{"compound": "SnS2 on PtO2", "method": "r2SCAN+rVV10", "binding energy [meV/Å²]": 15.0, "spacing [Å]": 2.98, "interface dipole [eV]": -0.0858}
{"compound": "Cu(111)/scheelite-structured BaWO4(001) interface", "method": "r2SCAN+rVV10", "remark": "this method failed a lab check: a work of adhesion's change between two substrates", "work of separation [J/m²]": 0.580, "work of adhesion (at most twice the metal's surface energy) [J/m²]": 0.581, "contact angle [degrees]": 133}